## Ca4NiP8Sn8 [R-3m]
HSE results
computed VBM–CBM gap: 0.0 eV

## O6RbTaW [Pnma]
r²SCAN results
atomic volume: 16 Å3/atom

## BaO [P63/mmc]
r²SCAN+rVV10 results
shear modulus: 32 GPa
elastic modulus: 84 GPa
measured: BaO (rock salt, Fm-3m): shear modulus = 36.7 GPa (280 K, adiabatic, Hill average of single-crystal constants, ultrasonic pulse)

## ordered Ba0.5Ca0.5Sn [Pmmn], face: (0 0 1), rich: Sn
r²SCAN results
surface energy of the most stable (001) termination in the Sn-rich limit: 0.28 J/m²
work function of the most stable (001) termination in the Sn-rich limit: 1.60 eV

## AuBe5-type Pt5U
r²SCAN results
remark: the magnetic order is undecided
net magnetic moment μ: 0.2 μB per atom

## B2C2Mg [Cmce]
r²SCAN results
atomic volume: 10 Å3/atom

## MgO6PdTe [P321]
r²SCAN results
shear modulus: 87 GPa
elastic modulus: 221 GPa

## Na2AgZn2TaO6 [C2/m], (11-1) surface
r²SCAN results
ionisation energy: 4.6 eV

## Ni7Co2O10 [P-1]
r²SCAN+U results
atomic volume: 9 Å3/atom

## Ca2Cu2Ga [Immm]
derived from r²SCAN, and from the RPA on the lowest face (on RPBE's orbitals, with r²SCAN's relaxation) results
product of shear modulus and interatomic spacing divided by the surface energy in the random phase approximation: 9.3

## K3Na2In4I9 [I4/mmm]
r²SCAN with spin-orbit coupling results
electronic band gap (r2SCAN meta-GGA, SOC included): 1.56 eV

## CaN4 [I41/amd]
GGA-PBEsol results
bulk modulus B: 28 GPa

## AcCdSbSe [Pmmn]
r²SCAN+rVV10 results
bulk modulus B: 54 GPa

## HgPt4Te3 [R-3m]
r²SCAN results
remark: with spin-orbit coupling
formation energy with respect to competing phases: 87 meV atom⁻¹

## C6GeSi5 [P3m1], H interstitial defect
the study of a defect (r²SCAN+rVV10, against HSE06's band edges) results
E_f(defect) at EF = (EV + EC)/2 for the most favorable chemical potentials: 2.85 eV
H⁺ interstitial formation energy at the valence band edge: 1.54 eV

## Se2Si3TeZr3 [P4/nmm]
r²SCAN+rVV10 results
ρ_calc: 5.99 g cm⁻³
formation energy with respect to competing phases: -3 meV atom⁻¹
crystal binding energy relative to isolated atoms: 5.59 eV per atom
DOS at EF: 0.15 per eV per atom